Simulation summary

compound & symmetry & functional & result \\
\hline
ordered In$_{1.5}$Ga$_{0.5}$F$_3$ & Fmmm & DFT-r2SCAN & m$_e$*[100] 0.16 m_e; c-axis electron effective mass 1.1 m_e; electron mass parallel to the b-axis 3.1 m_e \\
Na$_3$SmMn$_3$O$_3$(AsO$_4$)$_3$ & P6$_3$/m & r²SCAN+U & ab-plane effective electron mass 5.0 m_e; c-axis electron effective mass 1.5 m_e \\
RaPtCm2O5 & P4/mbm & DFT-r2SCAN & ab-plane effective electron mass 5.2 m_e; c-axis electron effective mass 13 m_e \\
ThCl$_4$ & I4$_1$/amd & r²SCAN+rVV10 & ab-plane effective electron mass 14 m_e; c-axis electron effective mass 30 m_e \\
K$_2$MoCl$_6$ & C2/m & r²SCAN+U+rVV10 & electron effective mass in a direction tilted 16 degrees from the a axis 3.5 m_e; electron mass parallel to the b-axis 6.8 m_e; electron effective mass at 16° from the normal to the ab plane 7.8 m_e \\
Au$_3$SbS$_3$ & R3c & DFT-r2SCAN & ab-plane effective electron mass 0.41 m_e; c-axis electron effective mass 0.45 m_e \\
TlInPaBr$_6$ & P$\bar{3}$1c & r²SCAN+rVV10 & ab-plane effective electron mass 26 m_e; c-axis electron effective mass 28 m_e \\
Be$_2$(AsO$_4$)(OH)·2H$_2$O & P2$_1$/c & r²SCAN+rVV10 & electron effective mass at 4° from the normal to the ab plane 0.56 m_e; electron effective mass in a direction tilted 4 degrees from the a axis 0.59 m_e; electron mass parallel to the b-axis 0.60 m_e \\
KNiIrCl6 & P312 & r²SCAN+U+rVV10 & ab-plane effective electron mass 24 m_e; c-axis electron effective mass 11 m_e \\
CsKTeF$_6$ & P3 & DFT-r2SCAN & ab-plane effective electron mass 1.8 m_e; c-axis electron effective mass 1.1 m_e \\
C10H8Cl2CuN2 & C2/c & r²SCAN+rVV10 & electron mass parallel to the b-axis 8.2 m_e; electron effective mass at 31° from [101] 10 m_e \\
YBi(AsO$_4$)$_2$ & I$\bar{4}$m2 & DFT-r2SCAN & ab-plane effective electron mass 0.46 m_e; c-axis electron effective mass 1.6 m_e \\